Simulation summary

formula & system & functional & remark & result \\
\hline
bare molybdenum(110) & (cyclopentadienyl)indium adsorbed on a full inhibitor layer of (dimethylamino)trimethylsilane (bound by SiMe3(NMe2) → SiC5H14N* + ½ H2; 2.0 per nm²), 1.54 nm² supercell & rev-vdW-DF2//r2SCAN+rVV10 & not checked against measurements; it binds more strongly between the inhibitors & E$_{ads}$ of the molecule (negative = bound) -0.36 eV \\
amorphous HfO2 with 6.7 OH per nm² & reaction [C6H6N]* + HfCpCl3 → Cl* + [C6H6N]Hf(C5H5)Cl2 (HfCpCl3 = trichloro(cyclopentadienyl)hafnium) at a full inhibitor layer of aniline (bound by aniline + OH* → C6H6N* + H2O; 4.2 per nm²), less one molecule per cell,, 1.19 nm² cell & ωB97M-V//r2SCAN+rVV10 & not checked against measurements; from a constrained structure, not a true saddle; one patch of a glass that a learned potential made & E$_{TS}$ − E(separated reactants) -0.13 eV; activation barrier from the adsorbed state 0.82 eV \\
bare tungsten(110) & bis(cyclopentadienyl)dimethylhafnium adsorbed on a full inhibitor layer of aniline (bound by aniline → C6H6N* + ½ H2; 2.7 per nm²), less one molecule per cell,, 1.48 nm² supercell & optB88-vdW//r2SCAN+rVV10 & not checked against measurements & E$_{ads}$ of the molecule (negative = bound) -1.15 eV \\
bare (100) face of TiN & tricarbonyl(trimethylenemethane)ruthenium adsorbed on a full inhibitor layer of trimethoxy(phenyl)silane (bound by SiPh(OMe)3 → SiC8H11O2* + CH3O*; 1.1 per nm²), 10 Pa gas pressure, 1.78 nm² cell & transition-state theory on rev-vdW-DF2//r2SCAN+rVV10 & not checked against measurements; the adsorbed precursor has a lower state, perhaps behind a barrier; with estimated vibrations & lg θ$_{eq}$ for molecular adsorption at 250 °C, with no reactions considered -9.6 \\
bare Cu(111) & reaction [C4H9S]* + Co(CO)3(NO) → [C4H9S]Co(CO)2(NO)* + CO at a full inhibitor layer of butanethiol (bound by BuSH → C4H9S* + ½ H2; 6.1 per nm²), less one molecule per cell,, 1.48 nm² cell, gas at 10 Pa & transition-state theory on r2SCAN+rVV10 & not checked against measurements; the top may be a constrained point on the way into the layer; with estimated vibrations & Arrhenius parameter E$_a$ for the rate constant from the adsorbed state at 250 °C 1.01 eV; log10(ν / s⁻¹) of the reaction out of the adsorbed state at 250 °C 12.5; log10 of the rate constant from the adsorbed state in s⁻¹ at 250 °C 2.8; log10(k_−1/s⁻¹) for the reverse step at 250 °C 12.2; log10 γ (γ = reaction probability per collision) at 250 °C -10.3 \\
amorphous InGaZnO4 with 6.9 OH per nm² & reaction MoF6 → MoF5* + F* (with one of the surface's O pulled off it and onto the Mo), 1.16 nm² cell & optB88-vdW//r2SCAN+rVV10 & r2SCAN+rVV10 missed its lab check on barriers; an approximate top, which may be no true saddle; one patch of a glass that a learned potential made; other bonds change too; the saddle covers only part of the step; the saddle may be that of another motion; the slab has a lower form & E$_{TS}$ − E(separated reactants) -1.90 eV \\
amorphous SiO$_2$ surface with an OH density of 4.1 nm⁻² & HfCl4 adsorbed on a full inhibitor layer of octylphosphonic acid (bound by OctPO3H2 + OH* → PC8H18O3* + H2O; 4.1 per nm²), less one molecule per cell,, 1.45 nm² supercell & transition-state theory on ωB97M-V//r2SCAN+rVV10 & not checked against measurements; it binds more strongly between the inhibitors; one patch of a glass that a learned potential made; rates may be too high at low temperature; the reference layer relaxed to a lower form; the slab has a lower form; with estimated vibrations & Arrhenius desorption activation energy of the intact molecule at 250 °C 0.57 eV; log10 of the molecular desorption rate constant in s⁻¹ at 150 °C 9.6; log10 of the molecular desorption rate constant in s⁻¹ at 250 °C 10.9; log10 of the molecular desorption rate constant in s⁻¹ at 350 °C 11.8 \\
amorphous Al$_2$O$_3$ surface with an OH density of 7.2 nm⁻² & reaction WOCl4 → WOCl3* + Cl* at a full inhibitor layer of aniline (bound by aniline + OH* → C6H6N* + H2O; 4.5 per nm²), less one molecule per cell,, 1.11 nm² supercell & rev-vdW-DF2//r2SCAN+rVV10 & not checked against measurements; one patch of a glass that a learned potential made; the slab has a lower form & adsorbed-product state energy with respect to the isolated reactants 1.24 eV \\
bare Ru(0001) & tricarbonyl(trimethylenemethane)ruthenium adsorbed on a full inhibitor layer of (tert-butyl)(dimethylamino)dimethylsilane (bound by SiMe2(tBu)(NMe2) → SiC8H20N* + ½ H2; 1.9 per nm²), less one molecule per cell,, 1.57 nm² cell & transition-state theory on optB88-vdW//r2SCAN+rVV10 & not checked against measurements; with estimated vibrations & Arrhenius desorption activation energy of the intact molecule at 250 °C 2.56 eV; log10 of the molecular desorption rate constant in s⁻¹ at 150 °C -12.4; log10 of the molecular desorption rate constant in s⁻¹ at 250 °C -6.5; log10 of the molecular desorption rate constant in s⁻¹ at 350 °C -2.6 \\
OH-terminated a-MoO$_3$ (4.1 OH/nm²) as a model for molybdenum native oxide & reaction O-H* + MoO2Cl2 → O-MoO2Cl* + HCl at a full inhibitor layer of ethanol (bound by EtOH + OH* → C2H5O* + H2O; 3.4 per nm²), 1.46 nm² supercell & rev-vdW-DF2//r2SCAN+rVV10 & not checked against measurements; from a constrained structure, not a true saddle; one patch of a glass that a learned potential made & E$_{TS}$ − E(separated reactants) 0.24 eV; activation barrier from the adsorbed state 0.88 eV; increase in TS energy caused by the inhibitor, relative to the uninhibited surface, each at its best site 0.07 eV \\
disordered RuO$_2$ on Ru(0001) with an OH density of 3.8 nm⁻² (ruthenium native-oxide model) & reaction hexyne → C6H9* + H* (by C-H scission; hexyne = 3-hexyne), 1.57 nm² supercell & optB88-vdW//r2SCAN+rVV10 & not checked against measurements; its electronic state is in doubt; one patch of a glass that a learned potential made & adsorbed-product state energy with respect to the isolated reactants -0.83 eV \\